DFT results

PET-OMat-S (machine-learned potential) run on tetragonal Zn4W2Ti5Hf (I4/mmm) finished: Hill-averaged shear modulus GH = 50.33 GPa, Hill-averaged Young's modulus = 133.1 GPa, single-crystal elastic constant C11 = 224.8 GPa, single-crystal elastic constant C12 = 66.46 GPa, single-crystal elastic constant C13 = 97.45 GPa, single-crystal elastic constant C33 = 155.2 GPa
r²SCAN0 run on trigonal ScInNa2S4 (P-3m1) finished: theoretical band gap = 3.80 eV
vdW-DF2 run on cubic SnAgSb (F-43m), uniaxial [001] strain of +2.25% finished: strain energy Es = 1.797 meV/atom, uniaxial stress (tension positive) = 0.906 GPa
r²SCAN run on Zr4TiHfN6 (P3m1) finished: average volume per atom = 11.6 Å³/atom
HISS run on hexagonal AgYAs (P6_3/mmc), lattice fixed to that of YPdAs finished: electronic density of states near the Fermi level (within about 0.2 eV) = 0.496 states/eV per atom
GGA-PBEsol run on Cd7S5Se2 (R3m) finished: bulk modulus B0 = 58 GPa
OFR2 run on orthorhombic SnPtS (Pca2_1) finished: average volume per atom = 19.2 Å³/atom
GGA-PBEsol run on MnLi5 (Cmmm), on the lattice of MnPt5 finished: magnetic moment = 0.60 Bohr magnetons per atom